{"formula": "Hg in Al13Ga18In5N36", "xc": "VASP (PBE+U)", "hole capture barrier [eV]": 0.371, "temperature position of the DLTS peak [K]": 497, "emission energy [eV]": 2.03}
{"formula": "Mo2O5Cl2(001)", "sg": "#2", "xc": "r2SCAN+rVV10", "ionisation potential from a semi-local functional [eV]": 8.54, "semi-local DFT electron affinity (EA) [eV]": 6.66}